NiO2 (Fm-3m) | HSE06 (remark: doubtful: it includes the strain energy of another functional's geometry) | enthalpy of formation 0.32 eV per atom
Ge4SSe2Te (P2/m) | SevenNet-l3i5 (machine-learned potential) | enthalpy of formation -0.15 eV per atom
orthorhombic O2 Pb4 Se1 Te1 (Amm2, No. 38) | r2SCAN+rVV10 (remark: doubtful: it includes the strain energy of another functional's geometry) | enthalpy of formation -0.78 eV per atom
Sr3Sn2GeF18 (R32) | PET-MAD-S 1.6 (machine-learned potential) | enthalpy of formation -3.33 eV per atom
cubic Pt1 Zn7 (Fm-3m, No. 225) | HSE06 (remark: doubtful: it includes the strain energy of another functional's geometry) | enthalpy of formation -0.19 eV per atom
La5YSe4 (I4/m) | PET-OMat-S (machine-learned potential) | enthalpy of formation -1.32 eV per atom
trigonal Nb1 S5 Te3 W3 (P3m1, No. 156) | HSE06+D3(BJ) (remark: doubtful: it includes the strain energy of another functional's geometry) | enthalpy of formation -0.66 eV per atom
orthorhombic Re1 S8 Ti1 V2 (Amm2, No. 38) | r2SCAN (remark: doubtful: it includes the strain energy of another functional's geometry) | enthalpy of formation -1.03 eV per atom
cubic Ca2 O6 Sc1 Ta1 (Fm-3m, No. 225) | SevenNet-0 (machine-learned potential) | enthalpy of formation -3.13 eV per atom
ZnSiO3 (Amm2) | RPA@r2SCAN (remark: doubtful: it includes the strain energy of another functional's geometry) | enthalpy of formation -2.44 eV per atom; vs experiment: ZnSiO3 (phase not stated): formation enthalpy = -1260 kJ/mol (298 K)
rhombohedral Al3 Rh1 W2 (R-3m, No. 166) | LDA (remark: doubtful: it includes the strain energy of another functional's geometry) | enthalpy of formation -0.34 eV per atom
cubic trititanium aluminide (Ti3Al) (Pm-3n, No. 223) | PET-MAD-S 1.6 (machine-learned potential) | enthalpy of formation -0.20 eV per atom; vs experiment: Ti3Al (ε): formation enthalpy = -110 kJ/mol
Nb2Pd3Ag (P4mm) | PBEsol | enthalpy of formation -0.22 eV per atom
tetragonal Au3 Mo1 (I4/mmm, No. 139) | MS-B86bl (remark: doubtful: it includes the strain energy of another functional's geometry) | enthalpy of formation 0.30 eV per atom
orthorhombic Fe1 Ni14 Pt1 (Amm2, No. 38) | MACE-MPA-0 (machine-learned potential) | enthalpy of formation -0.02 eV per atom
TlCu7O4 (C2/m) | rSCAN (remark: doubtful: it includes the strain energy of another functional's geometry) | enthalpy of formation -0.52 eV per atom
cubic Ga6 K1 (Pm-3m, No. 221) | HSE06 | enthalpy of formation 0.04 eV per atom
SrLi4P2 (Cmmm) | LDA | enthalpy of formation -0.69 eV per atom
hexagonal Ag1 Al3 (P63/mmc, No. 194) | HSE06 (remark: doubtful: it includes the strain energy of another functional's geometry) | enthalpy of formation 0.21 eV per atom
triclinic Al2 Ga1 In1 S2 Se2 (P1, No. 1) | r2SCAN+D3(BJ) | enthalpy of formation -0.79 eV per atom
C8H8O2Te2 (P-1) | MACE-MPA-0 (machine-learned potential) (remark: doubtful: it includes the strain energy of another functional's geometry) | enthalpy of formation -0.19 eV per atom
HfTiNbSn (P4mm) | PET-OMAD-S (machine-learned potential) | enthalpy of formation -0.29 eV per atom
orthorhombic Cd1 Mg2 S1 Se2 (Imm2, No. 44) | MACE-MPA-0 (machine-learned potential) | enthalpy of formation -1.08 eV per atom
monoclinic C4 Cr2 Mo1 Ta1 (Cm, No. 8) | TM (remark: doubtful: it includes the strain energy of another functional's geometry) | enthalpy of formation -0.08 eV per atom
tetragonal Co2 Nb1 Si4 Ta1 (P-4m2, No. 115) | r2SCAN | enthalpy of formation -0.20 eV per atom
PbCdSn2Se4 (Imma) | r2SCAN | enthalpy of formation -0.51 eV per atom
MnRhNiAl (Pmmm) | r2SCAN | enthalpy of formation -0.66 eV per atom
trigonal Cu1 F6 Li1 Na1 (P-31c, No. 163) | BLYP (remark: doubtful: it includes the strain energy of another functional's geometry) | enthalpy of formation -2.16 eV per atom
monoclinic lead thiosilicate (Pb2SiS4) (P21/m, No. 11) | optB88-vdW | enthalpy of formation -0.82 eV per atom
AlInGa2PSb3 (P1), P1 order with 83% unlike pairs | WC (remark: doubtful: it includes the strain energy of another functional's geometry) | enthalpy of formation -0.13 eV per atom
rhombohedral Cu3 Rh2 (R-3m, No. 166) | AM05 | enthalpy of formation 0.05 eV per atom
rhombohedral Ni5 Pt3 (R3m, No. 160), spins ferromagnetic | r2SCAN | enthalpy of formation 0.00 eV per atom